Task: estimate the r²SCAN+rVV10 result for AlCl3 adsorbed on the hydroxylated (0001) surface of α-Al2O3, with 15.3 bridging OH groups per nm² (coverage 0.73 per nm², intact) (remark: not checked against measurements; counts from the monomer, though the vapour can be largely dimers).
Answer: adsorption energy (negative if bound) -2.57 eV

Q: What does HSE06 on r²SCAN geometries give for an O atom (bonded to 2 In and 1 Ga at 1.89 to 2.15 Å) in amorphous In-Ga oxide (In:Ga = 3:1) (defect-free, quenched sample 1) (remark: such values missed their lab check; a learned potential made the glass)?
A: The ¹⁷O quadrupolar coupling constant C_Q is 4.03 MHz.

Q: What does r2SCAN give for an In atom (with a share of the trapped electrons; neighbours O at 2.10, 2.14, 2.21 and 2.57 Å; nearest metal Ga at 2.67 Å; 1.56 Å from the defect) at an O vacancy holding one H (charge -1; as H on metal; the missing O was bonded to 1 In and 2 Ga; nearest metals Ga at 1.5 Å, In at 1.6 Å, Ga at 2.3 Å, Ga at 3.3 Å and Zn at 3.6 Å) in In-Ga-Zn oxide (amorphous, 1:4:1 metal atomic ratio) (remark: a learned potential made the glass; metals trap two of the electrons, and in HSE06 such forms are almost never as stable as charge +1)?
A: The change in s-orbital occupation in the atomic sphere relative to the same atom in the defect-free structure is 0.13.

Task: estimate the r2SCAN result for an In atom (bonded to 5 O; 2.24 Å from the defect) at an O vacancy (charge +2; the missing O was bonded to 2 In and 2 Zn; nearest metals In at 2.2 Å, In at 2.3 Å, Zn at 2.4 Å, Zn at 2.8 Å and Zn at 3.0 Å) in In-Ga-Zn oxide (amorphous, 3:1:1 metal atomic ratio) (remark: such values missed their lab check, which had only other elements; a learned potential made the glass; the sign means little, as η is near 1).
Answer: ¹¹⁵In NMR quadrupolar coupling parameter C_Q -387 MHz and asymmetry ηQ of the quadrupole coupling tensor 0.90

Task: estimate the ωB97M-V//ωB97X-D3(BJ) result for gaseous LaEtCl2 (name: dichloro(ethyl)lanthanum).
Answer: energy of the relaxed cation relative to the cation at the neutral geometry -0.99 eV and negative-ion energy change on relaxing from the neutral's geometry -0.16 eV

Q: What does r2SCAN give for InP?
A: The P self-force constant (same in all directions) is 10.5 eV/Å².

Task: estimate the RPBE on rescaled r²SCAN geometries result for the Cu-H pair (Cu on Al's site and interstitial H) in Al in Fm-3m (108-site supercell, 4.40 Å apart, sharing 1 host neighbour, H beside 4 Al) (remark: not checked against measurements; takes r2SCAN's k-mesh correction, which is too large for this functional).
Answer: binding energy of the complex (positive if association is favoured) 0.013 eV

Task: estimate the one-shot HSE06 on r²SCAN+rVV10 orbitals and geometries result for a free-standing (111) slab of cubic (Fm-3m) ZrO2 with 4 cation layers (bare, held to its symmetry) (remark: not checked against measurements; keeps its phase only while its symmetry is held; the k-mesh can miss a band edge).
Answer: average ionization potential of the two surfaces 7.93 eV, EA (average of both surfaces) 2.62 eV and calculated band gap (counting any surface states) 5.31 eV

Task: estimate the r²SCAN+rVV10//rev-vdW-DF2 result for the reaction CH2C(C)O* → CH2* + CCO* on Ru(10-11) (remark: not checked against measurements).
Answer: ΔE_rxn (species adsorbed separately) -0.20 eV

Task: estimate the HSE06 on r²SCAN+rVV10 geometries result for monoclinic Hf0.5Zr0.5O2, space group P21/c, with Ti substituted on 3.12% of the cation sublattice (stress-free, one quasi-random Zr16Hf15TiO64 cell) (remark: not checked against measurements).
Answer: calculated band gap (counting any defect levels) 4.67 eV

Q: What does RPBE//rev-vdW-DF2 give for AlClF adsorbed on the (110) facet of Al3Ti with Al as the terminating layer (remark: the same calculation in rev-vdW-DF2 missed its lab check)?
A: The ΔE_form (ref. Al(s), HCl(g), HF(g), H2(g)) is -3.14 eV.

Q: What does CCSD(T)//ωB97X-D3(BJ) give for the gas-phase dissociative electron attachment e⁻ + TeMe(NCO) → Te(NCO)⁻ + CH3 (remark: not checked against measurements)?
A: The thermodynamic energy threshold E_thr at 0 K is -0.27 eV.

Task: estimate the r²SCAN-D4//ωB97X-D3(BJ) result for vapor-phase Ir(NH2) splitting into one iridium atom and NH2 (remark: not checked against measurements).
Answer: bond strength (BDE, 0 K) 3.20 eV

Q: What does r²SCAN-D4//ωB97X-D3(BJ) give for the H-loss channel forming HfHF2⁻ in DEA to gaseous HfH2F2 (remark: not checked against measurements)?
A: The thermodynamic energy threshold E_thr at 0 K is 2.59 eV.

Task: estimate the transition-state theory on r²SCAN+rVV10 result for the reaction C5H7O2* + H2 → Hacac + H* at a full inhibitor layer of acetylacetone (enol) (bound by Hacac → C5H7O2* + ½ H2; 3.3 per nm²) on bare Mo(110) slab (1.54 nm² cell, gas at 10 Pa) (remark: this method missed its lab check on layers' densities and losses; the loss may only thin the layer).
Answer: log10 of the net rate per site in s⁻¹ at 150 °C, for this reaction in the absence of competing ones -6.8, log10 of the net rate per site in s⁻¹ at 250 °C, for this reaction in the absence of competing ones -4.1, log10 of the net rate per site in s⁻¹ at 350 °C, for this reaction in the absence of competing ones -2.9 and log10 of the net rate per site in s⁻¹ at 450 °C, for this reaction in the absence of competing ones -2.2

Q: What does harmonic transition-state theory on r²SCAN+rVV10//rev-vdW-DF2 give for the reaction CH2NCH2* → CH2N* + CH2* on Si-terminated PtSi(011) (axes b < a < c) (remark: the same calculation in rev-vdW-DF2 missed its lab check on barriers)?
A: The decadic logarithm of the forward rate coefficient in s⁻¹ at 200 °C is 4.2, the decadic logarithm of the forward rate coefficient in s⁻¹ at 300 °C is 5.8, the decadic logarithm of the forward rate coefficient in s⁻¹ at 400 °C is 7.0 and the log10(k_rev/s⁻¹) at 300 °C, per site at unit coverages is 3.9.

Q: What does PBEsol on r²SCAN geometries give for Si substituting for Al in Al3Sc in Pm-3m (remark: not checked against measurements)?
A: The dissolution energy of Si with elemental bulk Si and Al as reference states is 0.17 eV.

Task: estimate the optB88-vdW//rev-vdW-DF2 result for C2H6 on Al/Rh-terminated RhAl(110) (remark: the same calculation in rev-vdW-DF2 missed its lab check on binding energies).
Answer: free energy of adsorption with harmonic vibrational contributions at 200 °C and 10 Pa 0.67 eV, free energy of adsorption with harmonic vibrational contributions at 300 °C and 10 Pa 0.87 eV and free energy of adsorption with harmonic vibrational contributions at 400 °C and 10 Pa 1.06 eV

Q: What does r2SCAN give for a Ga atom (neighbours O at 1.85, 1.89 and 1.98 Å; nearest metal Ga at 3.14 Å; 2.42 Å from the defect) with the most spin in its sphere at an O vacancy holding one H (charge 0; as H on metal; the missing O was bonded to 3 Ga; nearest metals Ga at 2.2 Å, Ga at 2.4 Å, Ga at 2.6 Å, Ga at 3.1 Å and Ga at 3.3 Å) in amorphous Ga2O3 (remark: not checked against measurements; a learned potential made the glass; this method's Ga and In couplings were 30 to 70% too small in two measured radicals; the isotropic part lacks core polarization; this form is never the stable one in HSE06)?
A: The ⁶⁹Ga isotropic HFC constant is 4530 MHz, the smallest-magnitude principal component of the ⁶⁹Ga HFC tensor is 4445 MHz, the principal ⁶⁹Ga HFCC (middle in magnitude) is 4446 MHz and the gallium-69 principal hyperfine parameter A of largest magnitude is 4699 MHz.

Q: What does rev-vdW-DF2 on r²SCAN+rVV10 geometries give for one H2O molecule in a-Sc2O3 (remark: not checked against measurements; a learned potential made the glass; for the intact gas, which may also react with the glass)?
A: The solution energy E_sol at the lowest-energy site (gas-phase reference, negative = bound, median over 5 simulation cells) is 0.06 eV.

Q: What does transition-state theory on ωB97M-V//r²SCAN+rVV10 with a CCSD(T) cluster correction give for the ligand transfer F* + AlCl(CH3)2 → Cl* + AlF(CH3)2, which hands Cl to a top Si atom (originally bonded to 3 O and 1 F) on amorphous SiO2 with 4.1 F per nm² (1.45 nm² cell) (remark: r2SCAN+rVV10 missed its lab check on barriers; a higher saddle may lie on the way; one patch of a glass that a learned potential made; the products lie above the transition state)?
A: The log10(rate/s⁻¹) per free site, from the gas at 1 Torr and 150 °C is -5.5, the log10(rate/s⁻¹) per free site, from the gas at 1 Torr and 250 °C is -4.5, the log10(rate/s⁻¹) per free site, from the gas at 1 Torr and 350 °C is -3.7, the log10 of the rate coefficient in s⁻¹ for crossing the activation barrier from the adsorbed state, 150 °C is -2.0, the log10 of the rate coefficient in s⁻¹ for crossing the activation barrier from the adsorbed state, 250 °C is 0.7 and the log10 of the rate coefficient in s⁻¹ for crossing the activation barrier from the adsorbed state, 350 °C is 2.5.

Q: What does optB86b-vdW on r²SCAN geometries give for Cu migration by the vacancy mechanism in Re in P63/mmc (on Re's site, paired with a vacancy of Re) (remark: the same calculation in r2SCAN missed its lab check on differences between solutes)?
A: The Ea for diffusion, equilibrium cv is 4.96 eV and the Q at fixed vacancy concentration is 1.63 eV.

Task: estimate the HSE06 on r²SCAN+rVV10 geometries result for an isolated slab with 8 metal-atom layers built from bulk P42/nmc HfO2 in the (112) orientation (indexed on a 3.6 × 3.6 × 5.2 Å cell, at +1.5% biaxial strain, bare) (remark: not checked against measurements; it may have no barrier to the lower form; only metastable).
Answer: specific surface energy (mean of both faces, relative to the equally strained crystal) 1.64 J m⁻², energy relative to the unstrained bulk monoclinic (P21/c) phase 645.5 meV per cation and vacuum-level difference ΔE_vac between the two sides (absolute value) 0.83 eV

Q: What does CCSD(T) with measured sublimation enthalpies and rev-vdW-DF2's formation energy of the solid give for the reaction TiCpCl3(g) + 4 SiH2I2(g) → TiSi2(s) + CpH(g) + 3/2 SiCl2(g) + 1/2 SiI2(g) + 7 HI(g)?
A: The enthalpy of reaction at 298 K is 7.52 eV.

Task: estimate the HSE06 at r²SCAN's lattice result for a defect pair of Hf substituting for Si and C substituting for Si in beta-Si3N4 (charge -2, C1 symmetry, local vibrational mode: the 2nd highest of 2, mainly a stretch of N-C).
Answer: harmonic vibrational frequency 1285 1/cm

Task: estimate the r²SCAN+rVV10 result for KNbO3 perovskite ((001) film at +2% biaxial strain, space group Amm2) (remark: not checked against measurements).
Answer: mean K–X distance (X = bonded atom) 2.843 Å, shortest K–X bond (X = any bonded atom) 2.727 Å, ECoN(K) 11.7, largest deviation of K from its ideal lattice site 0.14 Å, mean Nb–X distance (X = bonded atom) 1.955 Å and shortest Nb–X bond (X = any bonded atom) 1.869 Å

Task: estimate the PBE0-D3(BJ)//ωB97X-D3(BJ) result for the gas-phase dissociative electron attachment e⁻ + Ga(MeCp)Me2 → GaMe2 + MeCp⁻ (remark: not checked against measurements).
Answer: thermodynamic energy threshold E_thr at 0 K 1.29 eV

Q: What does r²SCAN molecular dynamics give for one impact of a neutral 6.8 eV Xe atom on bare (111) face of Pt (incident at 45° from the normal, on a line that passes 0.70 Å from Pt at the top and 1.57 Å from Pt at the top, slab at 0 K, depths below the host's highest atom, negative above it) (remark: one trajectory, not a mean)?
A: The depth of the impinging particle after 129.4 fs of simulation time is -1.77 Å, the depth of the impinging particle after 141.4 fs of simulation time is -1.79 Å, the depth of the impinging particle after 201 fs of simulation time is -2.60 Å, the depth of the impinging particle after 230.1 fs of simulation time is -3.07 Å, the depth of the impinging particle after 259.1 fs of simulation time is -3.54 Å and the depth of the impinging particle after 317.6 fs of simulation time is -4.46 Å.

Task: estimate the transition-state theory on optB88-vdW//r²SCAN+rVV10 result for tetrakis(ethylmethylamido)hafnium adsorbed on a full inhibitor layer of acetylacetone (enol) (bound by Hacac → C5H7O2* + ½ H2; 2.7 per nm²) on bare Cu(111) slab (1.48 nm² cell) (remark: not checked against measurements; the inhibitors move aside, over an unknown barrier; with estimated vibrations).
Answer: Arrhenius activation energy Ea,des for desorption of the intact molecule, T = 250 °C 1.45 eV, log10 k_des (k_des in s⁻¹) for desorption of the intact molecule at 150 °C 3.9, log10 k_des (k_des in s⁻¹) for desorption of the intact molecule at 250 °C 7.2 and log10 k_des (k_des in s⁻¹) for desorption of the intact molecule at 350 °C 9.4

Q: What does r2SCAN give for an O atom (bonded to 1 In and 2 Ga; 3.30 Å from the defect) at an O vacancy (charge 0; the missing O was bonded to 2 In and 1 Ga; nearest metals Ga at 1.6 Å, In at 1.8 Å, In at 2.4 Å, Ga at 3.3 Å and Zn at 3.4 Å) in melt-quenched amorphous InGaZnO4 (quench rate 3 K/ps) (remark: such values missed their lab check; a learned potential made the glass)?
A: The ¹⁷O quadrupolar coupling constant C_Q is 6.02 MHz and the asymmetry ηQ of the quadrupole coupling tensor is 0.17.

Q: What does r2SCAN give for an extra Ge atom in organosilicate glass (SiCOH) with two methyl groups to three Si (charge 0, mean over cells' lowest sites) (remark: the glass is a bond-switching model)?
A: The Bader charge of Ge is 1.15 e and the total spin magnetic moment is 0 Bohr magnetons.

Q: What does r²SCAN+rVV10//PBE0-D3(BJ) give for the gas-phase reaction MoI4 → MoI3 + I (remark: not checked against measurements)?
A: The enthalpy of reaction at 298 K is 243.4 kJ mol⁻¹.